substitutional La_Hf in the a-HfO$_{2}$-based stack between TiN(001) electrodes, O excess 5.2 nm⁻² (7-fold O-coordinated site in a-HfO$_{2}$, 9.5 Å from the electrode's outermost plane at interface 2, 8.6×10¹³ cm⁻²) was studied in HSE06 (remark: one site in one model; includes a wider rearrangement of the stack; a hybrid's energy for a metal is a doubtful reference; not checked against measurements), where its ΔE$_{form}$ (Fermi level of the electrode, dhcp La and hcp Hf reference phases) equals 0.74 eV.